DFT results

Within DD-PBE0 on HSE06 geometries, As at a substitutional site next to a vacancy in diamond-cubic Ge (Fd-3m, no. 227) (at the measured lattice, charge -2, spin 1/2, about Cs symmetry, nucleus: Ge with 4 Ge at 2.45 to 2.49 Å, 4.32 Å from the atom with the most spin, mean of 2 alike) (remark: probably depends on the cell's size; sensitive to the k-mesh; the isotropic part lacks core polarization) is found to have an isotropic ⁷³Ge hyperfine constant of -7.37 MHz and an anisotropic ⁷³Ge hyperfine coupling constant b (A∥ = a + 2b) of -1.95 MHz.